r²SCAN shifted to the HSE06 gap run on Gd3ZnAlS7 in P63 finished: ordinary refractive index at 589 nm = 2.62, refractive index along the c axis at 589 nm = 2.55
r²SCAN run on Mn3SiN in Cmcm finished: per-atom electron population of the occupied Mn(3d) states = 5.7, occupied Mn 3d band centre relative to EF = -2.85 eV, per-atom electron population of the occupied Si(3p) states = 3.2, occupied Si 3p band centre relative to EF = -4.08 eV, per-atom electron population of the occupied N(2p) states = 4.3, occupied N 2p band centre relative to EF = -5.95 eV
r²SCAN run on monoclinic CaMnAl₁₁ in #12 (remark: metallic, and in good metals electrons carry most of the heat) finished: K/μ = 1.74, longitudinal sound velocity vL = 6.75 km/s, transverse speed of sound = 3.85 km/s, Debye velocity = 4.28 km/s, TD = 496 K, theoretical minimum κL = 1.2 W/(m·K)
r²SCAN run on Fe3Co3Ga2 in Pmmm finished: unscreened Drude ħω_p = 4.90 eV, unscreened plasma energy (minimum over polarisation directions) = 4.57 eV, position of the lowest plasmon resonance = 16.72 eV, localized surface plasmon resonance quality factor −ε1/ε2 at 633 nm = 0.10, solar absorptance αs (opaque) = 39 %, luminous transmittance T_lum for a 10 nm thin film = 23 %
r²SCAN+rVV10 shifted to the HSE06 gap run on triclinic CuRe₂O₈·4H₂O in #2 finished: index of refraction at 589 nm along a principal axis tilted 29° from a = 1.72, refractive index at 589 nm in a direction 56° from the b axis = 1.75, refractive index (589 nm, 14° from c) = 1.76
r²SCAN run on tetragonal SrRhZn₃ in #129 finished: mean Bader charge on strontium atoms = 1.39 e, mean Bader charge on rhodium atoms = -1.17 e, mean Bader charge on zinc atoms = -0.07 e
r²SCAN run on MnPd4Zn in C2/m finished: plasma energy ħω_p = 5.22 eV, √⟨v_F²⟩ = 6.94 ×10⁵ m/s, electrical resistivity times electron MFP = 13.0 ×10⁻¹⁶ Ω m², minimum plasma frequency = 5.05 eV, maximum plasma energy ħω_p = 5.52 eV, product of resistivity and electron mean free path along the most favourable axis = 11.6 ×10⁻¹⁶ Ω m²
r²SCAN run on tetragonal SrY₃In₄ in #123 finished: ε1 at 633 nm = -0.38, ε2 at 633 nm = 27